## (101)-oriented α-cristobalite SiO2 with a single-silanol surface concentration of 4.9 × 10¹⁴ cm⁻², surface O atom (bonded to Si, and to Sb of the adsorbate; 0.4 Å below the adsorbate-free surface's top heavy atom) beside the adsorbed product of the step O-SbBr2* + H2O → O-SbBr(OH)* + HBr (earlier: SbBr3 binds at O-H and loses Br as HBr), coverage 0.61 per nm²
HSE06 ΔSCF on r2SCAN+rVV10 geometries results
remark: its lab check passed, but had no case like this; the product may have lower forms; less sure, as electrons probably drifted into a level that the hole pulls down
binding energy Eb of the oxygen 1s level with respect to the vacuum level of the surface without adsorbates (calibrated to one measured line): 537.40 eV
O 1s core-level shift with respect to the substrate line: -0.55 eV